First-principles data

HSE06 predicts that the Ni–Zn complex (Niᵢ–Zn_Si) in c-silicon (charge -1, spin 1/2, about Cs symmetry, nucleus: Ni with 5 Si at 2.30 to 2.34 Å and 1 Zn at 2.38 Å, part of the defect and with the most spin) (remark: transition-metal guests' couplings missed their lab check; much of the isotropic part may be the PAW potential's error; the orbital term is left out, and may be large) has a principal ⁶¹Ni hyperfine value (smallest in size) of 12.3 MHz, a principal ⁶¹Ni hyperfine value (middle in size) of 16.6 MHz, a principal ⁶¹Ni hyperfine value (largest in size) of 133 MHz and a core-polarization part of the isotropic ⁶¹Ni hyperfine coupling of 39.5 MHz.
PBEsol on HSE06 geometries gives the vacancy–Ag complex (V_Zn–Ag_Zn) in wurtzite zinc(II) oxide (P6₃mc, no. 186) (charge 0, spin 1/2, about Cs symmetry, nucleus: O with 4 Zn at 1.97 to 1.98 Å, 2.98 Å from the atom with the most spin, mean of 2 alike) (remark: not a gapped ground state in this method) an isotropic ¹⁷O hyperfine coupling a of -0.57 MHz, an axial ¹⁷O hyperfine coupling b (A∥ = a + 2b) of -4.67 MHz, a quadrupole coupling eQVzz/h of ¹⁷O of -0.52 MHz and a net spin on the atom (in its Voronoi cell) of 0.030 electrons.
harmonic transition-state theory on RPBE//rev-vdW-DF2 predicts that bond scission in SiH₃CH₃* yielding SiH₂CH₃* + H* on Si-terminated Mo₃Si(110) after adsorption of an additional 17.7 Si atoms nm⁻² (1.35 nm² cell) (remark: the search may have missed a lower arrangement of the layer) has a log10 of the reaction probability per collision from the gas (300 °C) of -11.8.
RPBE ΔSCF on r2SCAN+rVV10 geometries gives a C atom (in C2H5Zn; bonded to 2 H, C and Zn) of reacted ZnEt2 (split into C2H5Zn (on Ta) and C2H5 (on Ta)) on bare Ta(110) surface (coverage 0.81 per nm²) (remark: its lab check passed, but had no case like this; other products may be lower; a charge-transfer final state, so the main line may lie higher) a core-level C 1s binding energy (from the Fermi level, calibrated to one measured line) of 283.21 eV.
ωB97M-V//r2SCAN+rVV10 with a CCSD(T) cluster correction predicts that the etch step (*N)2(*NH)Si(NH2) + HF(g) + HF(g) → (*N)2(*NH)SiF + HF(g) + NH3(g) (HF replacing NH2, with a second HF as the proton's relay) on β-Si3N4(0001) with 6.0 NH2 and 6.0 NH per nm² (1.50 nm² cell) (remark: not checked against measurements; a proton is already shared or passed in the adsorbed state) has a co-adsorption energy of both molecules before reaction (negative if bound) of -1.30 eV.
HSE06 ΔSCF on r2SCAN+rVV10 geometries gives an F atom (bonded to Al of the surface; F-surface Al 1.66 Å) of the adsorbed product of the step WF5* → WF4* + F* (earlier: WF6 dissociates at its bond to F) on bare α-Al₂O₃ (0001) substrate (coverage 0.73 per nm²) (remark: its lab check passed, but had no case like this; the product may have lower forms) a core-level F 1s binding energy (from the vacuum level of the adsorbate-free surface, calibrated to one measured line) of 688.41 eV.
TASK predicts that C_O + H near the a-Al₂O₃/bixbyite-In₂O₃(001) interface (0.4 Å into the amorphous Al2O3 from interface 1) (remark: one site in one model; one charge is only metastable; the passivant doesn't stay bonded at the defect; includes a wider rearrangement of the stack; an unsure charge correction; its depth differs with its charge; the same calculation in HSE06 missed its lab check) has a transition level above valence band of bixbyite In2O3 (+6/+5) of -0.12 eV.
RPBE ΔSCF on r2SCAN+rVV10 geometries predicts that a surface Ru atom (bonded to O and 9 Ru, and to Cl of the adsorbate; 1.1 Å below the adsorbate-free surface's top heavy atom; one of 2 alike) beside intact adsorbed WOCl4 on Ru(0001) surface with a 1/4 ML p(2×2) oxygen adlayer in hcp hollow sites (coverage 0.99 per nm²) (remark: its lab check passed, but had no case like this; at best metastable, as a reacted form is lower) has a core-level Ru 3d5/2 binding energy (from the Fermi level, calibrated to one measured line) of 280.13 eV and a core-level Ru 3d5/2 binding-energy shift (relative to the substrate's own line) of 0.13 eV.
r2SCAN predicts that MgZnO₂ (Pmc2₁) with 3.12% Cl substitution for O (1.3×10²¹ cm⁻³) (ordered alloy, periodic array of neutral dopants, site beside 2 Mg and 2 Zn, at the undoped r2SCAN lattice, site symmetry m, no spin-orbit coupling) (remark: not checked against measurements; another form is close in energy, and other methods may prefer it) has a Fermi level above the conduction band edge (undoped host with as many electrons in jellium) of 1.101 eV.
r2SCAN gives the P-4m2 phase of Si₃Ge with cadmium substituted for 2.08% of its silicon atoms (7.5×10²⁰ dopants per cm³) (ordered alloy, periodic array of neutral dopants, site beside 2 Si and 2 Ge, at the undoped r2SCAN lattice, a competing form, moved to the site beside 4 Si, site symmetry -42m) (remark: not checked against measurements) an energy relative to the preferred form with site symmetry mm2 of 0.24 eV, a mean nearest-neighbor distance of Cd of 2.511 Å, a displacement of Cd from the lattice site of 0.00 Å and a magnetic moment per dopant of 0.51 μB.
PBEsol ΔSCF on r2SCAN geometries predicts that the Sn–In complex (Sn_Hf–In_Hf) in monoclinic hafnia (charge -1, atom: Sn with 7 O at 2.04 to 2.43 Å, part of the defect) (remark: such values missed their lab check, which had only other elements) has a core-level Sn 3d binding-energy shift (relative to Sn on Hf's site at charge 0) of -0.22 eV.
LAK on r2SCAN geometries gives an O atom (bonded to 2 Ga and 1 Zn; 3.64 Å from the defect) at interstitial H (charge -1; as H on metal; nearest metals Zn at 1.6 Å, In at 1.9 Å, Zn at 2.4 Å, Zn at 2.5 Å and Ga at 2.9 Å) in amorphous oxide with a metal composition of In:Ga:Zn = 2:1:3 (remark: such values missed their lab check; a learned potential made the glass; usually not the lowest form at this charge) a quadrupole coupling C_Q of ¹⁷O of 4.94 MHz.